Calculated properties

crystal & space group & case & theory & remark & net spin within the atom's Voronoi cell [electrons] \\
\hline
hexagonal La2O3 & P-3m1 & Si on La's site next to interstitial H, charge +1, spin 1/2, about C1 symmetry, nucleus: Si with 4 O at 1.64 to 1.67 Å, part of the defect, 4.07 Å from the atom with the most spin & PBEsol on HSE06 geometries & this charge is never the stable one; probably depends on the cell's size & 0.003 \\